Calculated properties

| crystal | symmetry | system | functional | vibrational energy ħω of O in the fixed host (lowest of three modes) [meV] | vibrational energy ħω of O in the fixed host (middle of three modes) [meV] | vibrational energy ħω of O in the fixed host (highest of three modes) [meV] |
|---|---|---|---|---|---|---|
| hexagonal HfB$_2$ | P6/mmm | interstitial O, most stable site, O next to 1 B | r2SCAN | 88 | 88 | 92 |